{"formula": "Sn4Zn4Ba3KCs3Te17", "sg": "R3m", "xc": "HSE06", "theoretical least direct gap [eV]": 1.25}